When Li$_{2}$TcBr$_{6}$ [C2/m, No. 12] is calculated with r2SCAN+rVV10, the computed electronic band gap is 0.00 eV.
We ran DD-r2SCANH on β-cristobalite AlPO4 [F-43m] and found that its computed electronic band gap is 10.57 eV. Measurements on AlPO4 (phase not stated) find an optical gap of 8.1 eV.
When Be$_{11}$SiB$_{2}$C$_{4}$ [P$\bar{4}$m2, No. 115] is calculated with HSE, the computed electronic band gap is 1.03 eV.
When BaMg2Bi2 [P-3m1] is calculated with HSE, the computed electronic band gap is 1.12 eV.
When SrTaO$_{2}$N [Pmc2$_{1}$, No. 26] is calculated with r2SCANh, the computed electronic band gap is 2.35 eV. When SrTaO2N (perovskite, I4/mcm) is measured, the optical gap is 2.1 eV (powder, from absorption onset wavelength, diffuse reflectance).
We ran HSE on NaPH$_{2}$ [P4$_{2}$/mnm, No. 136] and found that its computed electronic band gap is 2.82 eV.
We ran HSE on Hg$_{4}$BrCl [R3m, No. 160] and found that its computed electronic band gap is 1.66 eV.
We ran HSE on Hf7Ti3O20 [P-1] and found that its computed electronic band gap is 4.94 eV.